Computed values

formula, space group, functional, remark, E_f [eV atom⁻¹], measured
Au2RbCs3As2, #6, r2SCAN+SOC, -, -0.61, -
Hf4Mg2CN, #164, GGA-PBEsol, -, -0.72, -
In4PAsSb2, #8, GGA-PBEsol, -, -0.10, -
AlWMo, #63, PET-OMat-S (machine-learned potential), -, -0.04, -
InGa3AsBi3, #160, GGA-PBEsol, -, 0.03, -
SrCa3Sn2O8, Pm, MACE-MPA-0 (machine-learned potential), -, -2.60, -
Ni7Mn, #225, LDA, doubtful: it includes the strain energy of another functional's geometry, 0.03, -
VTi2Ge6, #21, PET-MAD-S 1.6 (machine-learned potential), -, -0.30, -
AlInZn3SeS5, #146, r²SCAN, -, -0.97, -
ScInGa2N4, I-4, r²SCAN, -, -0.77, -
HfZr2SnO8, P-42m, HSE, doubtful: it includes the strain energy of another functional's geometry, -3.14, -
LiNa2OCl, #123, LDA, -, -1.78, -
WV4Ta, #216, PET-OMat-S (machine-learned potential), -, -0.11, -
MgPdYGe2, #119, HSE, -, -0.82, -
Mg5Cd2S7, #160, r²SCAN, -, -1.42, -
ZrPt2Ga, P63/mmc, r2SCAN+SOC, -, -1.08, -
RuWO5, Amm2, HSE, doubtful: it includes the strain energy of another functional's geometry, -1.48, -
SnAu2Pd2, #139, HSE, doubtful: it includes the strain energy of another functional's geometry, -0.37, -
VTaZnO6, #1, GGA-PBEsol, -, -2.31, -
Ni2Zr2Y, #139, HSE, -, -0.23, -
GaLuTe3, #36, HSE06+D3(BJ), -, -0.94, -
GaAgHf, #187, SCAN+rVV10, -, -0.33, -
MgBaAsBr, #129, GGA-PBEsol, -, -1.38, -
Pb2SiGe2C, P3m1, rev-vdW-DF2, doubtful: it includes the strain energy of another functional's geometry, 0.64, -
ScPt2Al, P63/mmc, PET-OMat-S (machine-learned potential), -, -1.15, -
CdGe2SiP4, Fmm2, HSE, doubtful: it includes the strain energy of another functional's geometry, -0.03, -
SrCaIr2Fe2Sn4, C222, GGA-PBEsol, not the ground state, -0.19, -
CaO, Pm-3m, RPA@r2SCAN, -, -2.73, "CaO (cubic, Fm-3m): formation enthalpy -151.9 kcal/mol"
InB6P7, Imm2, r2SCAN+D3(BJ)-ATM, -, -0.28, -
ZnOsK2C6N6, #225, GGA-PBEsol, -, -0.09, -
stannite CdAg2GeSe4, -, GGA-PBEsol, -, -0.26, -
Al2LaBaO6, #225, LDA, -, -3.26, -